First-principles data

formula & space group & system & theory & result \\
\hline
wurtzite aluminum nitride & - & vacancy–lithium defect pair ($\mathrm{V_{N}}$–$\mathrm{Li_{Al}}$), charge 0, spin 1/2, about Cs symmetry, nucleus: Al with 4 N at 1.86 to 1.91 Å, 3.0 Å from the atom with the most spin, mean of 2 alike & DD-PBE0 on HSE06 geometries & quadrupole coupling eQVzz/h of ²⁷Al -3.31 MHz; net spin on the atom (in its Voronoi cell) 0.004 electrons \\
alpha-Al2O3 & R-3c & Mg on Al's site next to N on O's site, charge +1, spin 1/2, about C1 symmetry, nucleus: Al with 5 O at 1.85 to 1.97 Å and 1 N at 1.93 Å, 1.93 Å from the atom with the most spin & HSE & quadrupole coupling eQVzz/h of ²⁷Al -5.22 MHz; field-gradient asymmetry η 0.78; net spin on the atom (in its Voronoi cell) -0.003 electrons; net s spin on the atom (in its PAW sphere) -0.003 electrons; net p spin on the atom (in its PAW sphere) -0.004 electrons \\